Computed values

Within GGA-PBEsol, Si randomly substituted for Zr in orthorhombic Si2 Zr1 (Cmcm) (18% of Zr sites, equivalent to 5.9 per 100 total lattice sites) (remark: many defects may have changed form on relaxing; not fully relaxed) is found to have a typical distance from Zr to the nearest Zr of 3.55 Å, a typical distance from Zr to the nearest Si of 2.68 Å and a typical distance from Si to the nearest Si of 2.42 Å.